First-principles data

PET-MAD-S 1.6+D3(BJ) (machine-learned potential) run on hexagonal LuHAt2 (No. 194) finished: formation energy = -1.12 eV per atom
SevenNet-l3i5 (machine-learned potential) run on CuNbVO6 (P1) finished: minimum optical phonon frequency ω_min at the Γ point (imaginary modes negative) = 87.90 cm^-1